DFT results

PBE0-D3(BJ)/SMD//B3LYP-D4 run on the aqueous cleavage of the Si-Si bond of SiH(SiH3)(OH)-SiH3 (a cluster model of silicon) by water, 3 further explicit waters, in pure water, associative path (remark: this method missed its lab check) finished: Δ‡G at 25 °C (greatest increase from the reactants or any preceding local minimum) = 100.6 kJ/mol, log10(k_Eyring/s⁻¹) per bond at 25 °C in pure water = -4.8
PBE0-D3(BJ)/SMD//B3LYP-D4 run on Si(CH3)2(OH)–OSiH3 + H3PO4 (aqueous Si–O cleavage, low-k organosilicate cluster model), 3 further explicit waters, etchant at 1 mol/L, an alternative to the lowest path found, associative path (remark: this method missed its lab check) finished: Δ‡G at 25 °C (greatest increase from the reactants or any preceding local minimum) = 105.6 kJ/mol
ωB97M-V/SMD//B3LYP-D4 run on the aqueous cleavage of the In-P bond of In(OH)2(H2O)-PH2 (a cluster model of InP) by water, no further explicit waters, etchant at 1 mol/L, hydrolysis (remark: this method missed its lab check; a lower path may exist; the metal has fewer neighbors than in many solids, so may react far more easily than its film; the metal may hold too few waters; ωB97M-V's barriers on metals are below measured ones) finished: Δ‡G at 25 °C (greatest increase from the reactants or any preceding local minimum) = 133.2 kJ/mol, log10(k_Eyring/s⁻¹) per bond at 25 °C in pure water = -10.5
LC-ωPBE-D3(BJ)/SMD//B3LYP-D4 run on Ge–Si bond cleavage in Ge(GeH3)2(OH)-SiH3 (a cluster model of SiGe) by HF2⁻ in aqueous solution, 3 further explicit waters, etchant at 1 mol/L, direct path with no adduct (remark: this method missed its lab check; ωB97M-V's barriers for Ge and SiGe are far above those from measured etch rates) finished: Δ‡G at 25 °C (greatest increase from the reactants or any preceding local minimum) = 161.4 kJ/mol, log10 of the per-bond transition state theory rate in s⁻¹ at 25 °C in 1 M etchant = -15.5